DFT results

We ran DFT (r2SCAN) on Nb2Au12ZnNi intermetallic [#139] and found that its formation energy from the elements is 0.08 eV per atom.

When NaGaSi (sodium gallium silicide) [#194] is calculated with SevenNet-0 (machine-learned potential), the formation energy from the elements is -0.04 eV per atom.

When ZrNb4VIr2 [P-4m2] is calculated with DFT-PBEsol, the formation energy from the elements is -0.41 eV per atom.

We ran DFT (r2SCAN) on Nb4Mn5Al [P4/mmm] (remark: doubtful: it includes the strain energy of another functional's geometry) and found that its formation energy from the elements is 0.01 eV per atom.